Simulation summary

Task: estimate the r2SCAN meta-GGA result for monoclinic Ag1 Au1 Se2 Te2 (space group P2/c).
Answer: net magnetization 0.00 μB per atom

Task: estimate the r2SCAN meta-GGA result for monoclinic potassium hydrogen fluoride (space group C2).
Answer: net magnetization 0.00 μB per atom

Task: estimate the r²SCAN+U result for orthorhombic potassium chromate(V) (space group Pnma) (remark: the magnetic order is undecided).
Answer: net magnetization 0.00 μB per atom

Task: estimate the r²SCAN+rVV10 result for rhombohedral C4 Ca1 (space group R-3m).
Answer: net magnetization 0.00 μB per atom

Task: estimate the r2SCAN meta-GGA result for orthorhombic Mn1 Zn1 (space group Pmma).
Answer: net magnetization 0.00 μB per atom

Task: estimate the r2SCAN meta-GGA result for tetragonal Mn2 Ni2 Zn1 (space group I4mm).
Answer: net magnetization 1.86 μB per atom

Task: estimate the r²SCAN+rVV10 result for TlVCl3 (space group P63/mmc).
Answer: net magnetization 0.00 μB per atom

Q: What does DFT (PBE) give for hexagonal Ir1 S6 Sn2 Tl1 (space group P6$_3$/mcm)?
A: The net magnetization is 0.00 μB per atom.

Task: estimate the r2SCAN meta-GGA result for monoclinic K2 Mn2 O3 (space group P2$_1$/c).
Answer: net magnetization 0.00 μB per atom

Task: estimate the HSE06 hybrid DFT result for tetragonal Li2 Mg1 S2 (space group P-4m2).
Answer: net magnetization 0.00 μB per atom

Task: estimate the r2SCAN meta-GGA result for tetragonal As1 Cs1 Sr1 (space group P4/nmm).
Answer: net magnetization 0.00 μB per atom

Q: What does r2SCAN meta-GGA give for triclinic ordered Rb$_{0.4}$Na$_{0.6}$N$_3$ (space group P-1)?
A: The net magnetization is 0.00 μB per atom.